First-principles data

[HSE06] Ag2SnAsSe4 (space group P1), neutral vacancy on the Ag sublattice (site 1 of 2), 32-atom cell (remark: doubtful: the cells may differ in a second way, such as a distortion that only some of them made, so their differences needn't come from the stated change): mean density of states in a window of roughly ±0.4 eV centred on EF = 0.199 states/eV per atom